Crystal  Case  Method  Remark  Result
a single Au adatom at an A step (with a square microfacet) of Ti(0001)  -  transition-state theory on r²SCAN+rVV10 with PBEsol's prefactor  this method missed its lab check on barriers  rate constant k(25 °C) per path for descent of the step by hopping 1700 s⁻¹; rate constant k(100 °C) per path for descent of the step by hopping 110000 s⁻¹; rate constant k(250 °C) per path for descent of the step by hopping 1.2e+07 s⁻¹; rate constant k(400 °C) per path for descent of the step by hopping 1.6e+08 s⁻¹
bare rutile TiO2(110)  O atom (in C5H7O2; bonded to C, and to Ti of the surface; one of 2 alike) of reacted acetylacetone (enol) (split into C5H7O2 (on Ti) and H (on O)), coverage 0.87 per nm²  r²SCAN ΔSCF on r²SCAN+rVV10 geometries  other products may be lower  O 1s binding energy (referenced to the vacuum level of the adsorbate-free surface, calibrated to one measured line) 537.46 eV; XPS chemical shift of O 1s from the substrate component 1.40 eV; O 1s CLS in the initial-state approximation, relative to the substrate peak 0.45 eV; ΔBE_final(O 1s) vs. substrate peak 0.95 eV